Within r2SCAN+rVV10, GeH2 adsorbed on bare Cu(111) (coverage 1.14 per nm², intact) (remark: at best metastable, as a reacted form is lower in r2SCAN+rVV10) is found to have a net Bader charge on the adsorbate of -0.14 e and a work function change on adsorption of -0.07 eV.
Within rev-vdW-DF2, SiC adsorbed on Si-terminated NiSi2(111) is found to have a net Bader charge on the adsorbate of -0.96 e, a work function change on adsorption (one adsorbate per 1.15 nm²) of 0.04 eV and a highest harmonic wavenumber of the adsorbate of 1035 cm-1.
Within rev-vdW-DF2, H2 on F-precovered Mo(321) (10.8 F/nm²) (A = 1.11 nm²) is found to have a net Bader charge on the adsorbate of 0.01 e, a work function change on adsorption of -0.02 eV and a highest harmonic wavenumber of the adsorbate of 4272 cm-1.
Within rev-vdW-DF2, atomic F adsorbed on Rh(111) precovered with 15.9 Si per nm² (1.01 nm² cell) is found to have a net Bader charge on the adsorbate of -0.87 e, a work function change on adsorption of 0.10 eV and a highest harmonic wavenumber of the adsorbate of 608 cm-1.